Ba3Ca2F6Sr (C2/m, no. 12); AM05 (remark: doubtful: it includes the strain energy of another functional's geometry); enthalpy of mixing ΔH_mix from the R-3m end members BaCaF2 and BaSrF2 2.016 meV per atom